First-principles data

Task: estimate the VASP (PBE, half hole) result for the NH-bridged Si dimer with Br on the left atom and F on the right.
Answer: Si 2p shift of the right atom 1.51 eV